At the DFT (r2SCAN) level, Co6Fe (R-3) shows a largest atomic magnetic moment of 2.88 Bohr magnetons, a J_s of 2.07 T, a magnitude of the spin polarisation of the Fermi-level density of states of 65 % and a FM stabilisation energy against the most favourable competing order of 177 meV per magnetic atom.